Formula  Space group  Method  Elastic constant (C44) [GPa]  Elastic constant (C55) [GPa]  Elastic constant (C66) [GPa]  Elastic constant (C15) [GPa]  Elastic constant (C25) [GPa]  Elastic constant (C35) [GPa]
monoclinic Mn2Al3Si2  Cm, monoclinic  r²SCAN  77.4  118  124  0.3  8.8  -16.2